| Compound | Symmetry | System | Theory | Remark | Result |
|---|---|---|---|---|---|
| Pd4W | I4/m, #87 | (0 0 1) surface, 9.6 Å thick film | r2SCAN | - | electronic density of states near the Fermi level (within about 0.2 eV) 0.816 states/eV per atom |
| Ni4TiMg3 | P4/mmm, #123 | (1 1 0) surface, 6.3 Å thick film | PBEsol | - | electronic density of states near the Fermi level (within about 0.2 eV) 0.690 states/eV per atom |
| Ni2PtZr2 | P4/mbm, #127 | (1 0 0) surface, 6.9 Å thick film | PBEsol | - | electronic density of states near the Fermi level (within about 0.2 eV) 0.775 states/eV per atom |
| InCuAgAu | P3m1, #156 | (11-20) surface, 6.0 Å thick film | r2SCAN | doubtful | electronic density of states near the Fermi level (within about 0.2 eV) 0.334 states/eV per atom |
| Ir4FeRu4 | I4/mmm, #139 | (1 0 1) surface, 10.2 Å thick film | PBEsol | - | electronic density of states near the Fermi level (within about 0.2 eV) 1.238 states/eV per atom; DOS spin polarization near E_F 0.86 %; maximum spin magnetic moment on a single atom 2.475 Bohr magnetons |
| AuHf4C2P | P-6m2, #187 | - | PBEsol | - | electronic density of states near the Fermi level (within about 0.2 eV) 0.413 states/eV per atom |
| Co2Mn3 | C2/m, #12 | - | SCAN+rVV10 | - | electronic density of states near the Fermi level (within about 0.2 eV) 1.327 states/eV per atom |
| Al3CuAg4 | P2/m, #10 | (1 1 0) surface, 12.3 Å thick film | LDA | - | electronic density of states near the Fermi level (within about 0.2 eV) 0.300 states/eV per atom |